Simulation summary

According to DFT (r2SCAN), tin incorporated on the gallium sublattice neighboring an indium monovacancy in IGZO (InGaZnO4) in P2/m (with its cations ordered, on the In site with 6 O neighbours at a mean 2.19 Å, net spin 2 μB at charge +2 and 1 μB at charge +1) (remark: the same atoms are lower as another defect; one charge would lose its carrier to a band; from an extrapolated curve; such barriers missed their lab check, and real ones can be far lower) has a classical electron capture barrier at charge +2 from the configuration coordinate diagram of 0.61 eV, an electron capture barrier from Marcus theory (initial charge state +2) of 0.75 eV, a classical hole trapping barrier from configuration-coordinate potential energy curves, defect charge +1 before capture of 0.19 eV and a Marcus barrier for hole capture in charge state +1 of 0.20 eV.

At the level of a mean-field microkinetic model on rev-vdW-DF2 (worse than guessing on published processes), thermal atomic layer deposition of copper on Cu(111) from Cu(hfac)(cod) and H2O2, dosed in that order (doses: 10 Pa for 2 s then 100 Pa for 10 s, with 5 s purges, cod: 1,5-cyclooctadiene, hfac: hexafluoroacetylacetonate) (remark: this model missed its lab check; the precursor already loosens a ligand as it lands; the model has no sink for the precursor's carbon, so any that stays limits growth; saturation is unsure, as dense layers rebuild the surface; self-limited growth, with solid C favoured) shows a net growth per cycle (GPC) of Cu at 200 °C of 2.4 atoms/nm².

According to DFT (r2SCAN), an In atom (bonded to 5 O; to 6 O without the defect; 2.62 Å from the defect) at an O vacancy holding one H (charge -1; as H on metal; the missing O was bonded to 3 In and 1 Ga; nearest metals Ga at 1.9 Å, In at 2.4 Å, In at 2.6 Å, In at 2.7 Å and In at 3.1 Å) in amorphous InGaO_x (In/Ga = 1/1) (remark: such values missed their lab check, which had only other elements; a learned potential made the glass; it may ionize in a larger cell; metals trap two of the electrons, and in HSE06 such forms are almost never as stable as charge +1; includes a lasting rearrangement of the glass) has a ¹¹⁵In quadrupolar coupling constant C_Q of 219 MHz and an EFG tensor asymmetry of 0.66.

According to DFT (r2SCAN), a Zn atom (bonded to 4 O; 2.36 Å from the defect) at interstitial H (charge -1; as H on metal; nearest metals Zn at 1.6 Å, In at 2.2 Å, Zn at 2.4 Å, Zn at 3.1 Å and In at 3.3 Å) in amorphous InZnO_x (In/Zn = 1/2) (remark: such values missed their lab check; a learned potential made the glass; usually not the lowest form at this charge) has a QCC C_Q for Zn-67 of 18.3 MHz and an EFG tensor asymmetry of 0.75.

At the DFT (r2SCAN) level, VN in Fm-3m (in tension along [110], other stresses relaxed) (remark: in r2SCAN the structure is unstable, or nearly so, even before it's strained) shows an interatomic distance of the most elongated V-N neighbor pair at 12.5% strain in tension of 2.127 angstrom, an interatomic distance of the most elongated V-N neighbor pair at 15% strain in tension of 2.149 angstrom, an interatomic distance of the most elongated V-N neighbor pair at 17.5% strain in tension of 2.174 angstrom, an interatomic distance of the most elongated V-N neighbor pair at 20% strain in tension of 2.199 angstrom, an interatomic distance of the most elongated V-N neighbor pair at 22.5% strain in tension of 2.226 angstrom and an interatomic distance of the most elongated V-N neighbor pair at 25% strain in tension of 2.254 angstrom.

At the DFT (r2SCAN) level, an O atom (bonded to 3 In; 3.73 Å from the defect) at interstitial H (charge +1; as a hydroxyl; nearest metals Ga at 2.3 Å, In at 2.6 Å, In at 2.7 Å, In at 2.9 Å and In at 2.9 Å) in a-In–Ga–Zn–O with cation ratio In:Ga:Zn = 2:3:1 (remark: such values missed their lab check; a learned potential made the glass) shows a ¹⁷O C_Q of 5.71 MHz and an EFG tensor asymmetry of 0.46.

At the DD-r²SCAN level, Al on Hf's site next to a vacancy of O in monoclinic HfO2 in P21/c (on the O site with 3 Hf neighbours at a mean 2.08 Å, net spin 1 μB at charge +2 and 0 μB at charge +1, in a metastable form at charge +1) (remark: the host also self-traps holes; such values missed their lab check) shows a vertical photoionization energy for hole emission from charge state +2 of 2.80 eV.

At the DFT (r2SCAN) level, interstitial argon (Ar_{i}) diffusion in purple plague (AuAl2) in Fm-3m (on the way Ar takes a site of Al and pushes that atom out, at the highest saddle for diffusion in three dimensions, Ar next to 2 Au and 4 Al, host Al displaced off the lattice sites) shows a q_Bader(Ar) of -0.09 e and a Bader atomic volume of argon of 19.5 Å^3.